Calculated properties

r2SCAN+U run on Sr2Cr2F10·H2O (Cmce) finished: formation enthalpy = -3.16 eV/atom